DFT results

[r²SCAN0] In₂O₃ (P6₃/mmc): calculated band gap Eg = 3.20 eV [measured: In2O3 (Ia-3): optical gap 3.75 eV (undoped)]
[r²SCAN] CsKWO₂F₄ (Cm), -1.5% (001) biaxial strain: calculated band gap Eg = 3.22 eV
[B3LYP] Sb₂S₃ (P-3m1): calculated band gap Eg = 1.53 eV [measured: Sb2S3 (Pnma): band gap 1.63 eV (300 K, direct)]
[r²SCAN] Pb₂CaSbBr₂Cl (P4/mmm): calculated band gap Eg = 0.00 eV
[HSE06] HfSnO₄ (C2/c): calculated band gap Eg = 4.92 eV
[HSE06] Ba₃MgO (Pm-3m), +2% (001) biaxial strain: calculated band gap Eg = 0.00 eV
[HISS] SrAgZn₂Al (Imm2): calculated band gap Eg = 0.00 eV
[evGW0@r²SCAN] CsPbBr₃ (R-3c), +3% (0001) biaxial strain: calculated band gap Eg = 3.34 eV
[r²SCAN+SOC] MnP-type WP, -1% uniaxial deformation along [100]: calculated band gap Eg = 0.00 eV [measured: unstrained WP (B31, Pnma): band gap 0 eV (a metal, no gap)]
[evGW@r²SCAN] BaSr₃Li₄Sb₄ (C2/m): calculated band gap Eg = 1.62 eV
[HSE06] CsBrF₂ (Pnnm), +1.5% biaxial strain parallel to (010), zero out-of-plane strain: calculated band gap Eg = 5.19 eV
[HSE06] CsLiSe (P4/nmm): calculated band gap Eg = 3.38 eV
[PBEsol] NaLiSeO₄ (I-4): calculated band gap Eg = 3.97 eV
[HSE06] Cu₄Zr₂Se₃S₃ (Cm): calculated band gap Eg = 1.22 eV
[optB88-vdW] Zn₂SSe (P-4m2), +0.8% (001) biaxial strain: calculated band gap Eg = 1.36 eV
[HSE06] CsAgO₂ (Pmmm): calculated band gap Eg = 2.18 eV
[rMS-RPBEl] BeCdSeTe (Pmm2): calculated band gap Eg = 1.28 eV
[PBEsol] CdZn₂Se₃ (Imm2): calculated band gap Eg = 0.87 eV
[HISS+SOC] Ag₂HgSnS₂Se₂ (Fmm2): calculated band gap Eg = 1.06 eV
[HSE06] LiZnP (F-43m), at 9 GPa: calculated band gap Eg = 1.77 eV [measured: LiZnP (F-43m) at ambient pressure: band gap 2.04 eV (direct)]
[GW (G0W0 from PBEsol)] InGaAl₂N₄ (P-42m): calculated band gap Eg = 3.09 eV
[optB88-vdW] La₂B₂O₄SeS (Cm): calculated band gap Eg = 2.66 eV
[HSEsol] Zr₂AlC (R-3m): calculated band gap Eg = 0.00 eV
[DD-r²SCANH] Ag₂GaAlS₄ (I-4): calculated band gap Eg = 3.21 eV
[HSE06] TiRh2Ni (P4/mmm): calculated band gap Eg = 0.00 eV
[r²SCAN50] Cu2CdTiS4 (I-42m), -0.5% uniaxial strain along [100]: calculated band gap Eg = 4.57 eV
[TPSS] BaTa2O6 (P-31m): calculated band gap Eg = 4.37 eV [measured: BaTa2O6 (orthorhombic): band gap 4.1 eV]
[HSE06] Mg₃CdO₄ (P-43m), cell parameters taken from Mg₃ZnO₄: calculated band gap Eg = 3.74 eV
[HSE06] Sn (Cmcm): calculated band gap Eg = 0.35 eV [measured: Sn (α): band gap 0.0 eV (300 K, direct)]
[HSE06] Cs₃SbF₆ (R3): calculated band gap Eg = 5.87 eV
[HSE06] YZn₅Sb (P4/mmm): calculated band gap Eg = 0.00 eV
[HSE06] InAl₂P₂As (I-4m2), -3% (110) biaxial strain: calculated band gap Eg = 1.92 eV